Computed values

Task: estimate the HSE06 hybrid DFT result for a neutral vanadium-site vacancy (site 1 of 2) in CaHfV2O8 [I-4m2] (36-atom cell).
Answer: calculated HOMO-LUMO energy gap ΔEHL 1.091 eV, total magnetic moment per cell 3 μ_B and highest spin moment of any atom 0.809 μ_B